PW91 run on W2S3Se, sheet (remark: doubtful) finished: ionisation energy = 5.4 eV
PW91 run on SeTeZr, 2D slab (remark: doubtful) finished: ionisation energy = 5.7 eV
DFT-PBE run on As₂S₂Se, 2D slab finished: ionisation energy = 5.7 eV
optB86b-vdW run on Sn3PbO4, sheet, -0.8% uniaxial strain in its plane, at right angles to a shortest lattice vector (remark: doubtful) finished: ionisation energy = 5.6 eV
DFT-PBE run on Pb₃S₈Zr, 2D slab finished: ionisation energy = 6.6 eV
DFT-r2SCAN run on TiSeTe, sheet (remark: doubtful) finished: ionisation energy = 5.4 eV
DFT-HSE06 run on S₄SnZr, 2D slab, keeping the ZrSnSe₄ lattice finished: ionisation energy = 7.3 eV
DFT-PBEsol run on In₆SSe₄Te, 2D slab, +0.8% in-plane uniaxial strain perpendicular to the shortest lattice vector (remark: doubtful) finished: ionisation energy = 5.6 eV
DFT (LDA) run on HfSSe, 2D slab (remark: doubtful) finished: ionisation energy = 5.8 eV
DFT (LDA) run on SnO (tin monoxide), 2D slab, biaxial in-plane strain ε = +2% finished: ionisation energy = 5.6 eV
r2SCAN+D3(BJ)-ATM run on SSeSn, 2D slab finished: ionisation energy = 6.5 eV
DFT-PBE run on InSbTe3, sheet, +0.75% biaxial strain in its plane (remark: doubtful) finished: ionisation energy = 4.9 eV
DFT-PBEsol run on SSeZr, 2D slab, keeping the SnSSe lattice finished: ionisation energy = 5.9 eV
r2SCAN+SOC run on GaS (gallium(II) sulfide), 2D slab, biaxial in-plane strain ε = +1.2% finished: ionisation energy = 6.3 eV
DFT-PBE run on Cl₂FeInO₂, 2D slab (remark: doubtful) finished: ionisation energy = 6.9 eV
DFT-HSE06 run on CuCl (copper(I) chloride), 2D slab finished: ionisation energy = 6.7 eV
PBEsol+SOC run on ordered In₀.₅Ga₀.₅S, 2D slab, biaxial in-plane strain ε = -3% (remark: doubtful) finished: ionisation energy = 6.4 eV
DFT-r2SCAN run on BiSbTe₃, 2D slab (remark: doubtful) finished: ionisation energy = 5.3 eV
DFT (LDA) run on GaTe, sheet, +2.4% biaxial strain in its plane finished: ionisation energy = 5.4 eV
DFT-PBEsol run on Sb₂Se₂Te, 2D slab (remark: doubtful) finished: ionisation energy = 5.5 eV
DFT-r2SCAN run on In₄S₂SeTe, 2D slab (remark: doubtful) finished: ionisation energy = 6.2 eV
HSE06@PBE run on Hf3S4Se2, sheet finished: ionisation energy = 6.3 eV
HSE06@PBE run on Bi₂Se₂Te, 2D slab, biaxial in-plane strain ε = -1.6% finished: ionisation energy = 6.0 eV
DFT-PBE run on Sc4SSe3Te2, sheet finished: ionisation energy = 5.5 eV